Ni4Sn (space group R-3m) by PET-OMat-S (machine-learned potential) (remark: without LO-TO splitting) => highest-frequency Γ mode without LO–TO splitting 256 cm^-1
In4Fe4Co4Zr3Hf (space group P-43m) by MACE-MPA-0 (machine-learned potential) => longitudinal acoustic velocity (polycrystalline average) 4.790 km/s, speed of sound (shear waves, polycrystal) 2.575 km/s, Debye temperature ΘD from the average sound velocity 341.2 K
Al3Ga3P4N2 (space group P3m1) by r2SCAN+D4 => ΔEf -0.56 eV/atom
ZnUSr2O6 (space group Fm-3m) by HSE06 => calculated energy gap 3.58 eV
TaAlPb2O6 (space group Fm-3m) by PBEsol (remark: doubtful: two programs disagree under PBEsol) => 193 nm refractive index 2.270
FeCoPBr (space group Pmm2) by rev-vdW-DF2 => ΔEf -0.11 eV/atom
CoPTe (space group P2_13) by HSE06 => calculated energy gap 1.16 eV
PbPd5Sb (space group P4/mmm) by PBEsol => reflectivity R(λ = 589 nm) 65.98 %, k at 589 nm 3.997, 193 nm refractive index 1.276, k at 193 nm 1.767
Ga3Co2Mn (space group P4/mmm) by PBEsol => bulk modulus B 175 GPa
Li6TaBiO8 (space group Fmm2), -3% uniaxial strain along [010], other dimensions held by HSE06 => calculated energy gap 3.99 eV
ordered Sn0.625Ge0.375O (space group I4mm) by r2SCAN => volume per atom 16.4 Å³/atom
Hg6TeS3Se2, freestanding sheet, biaxial in-plane strain ε = +2.4% by LDA (remark: doubtful) => EA 5.30 eV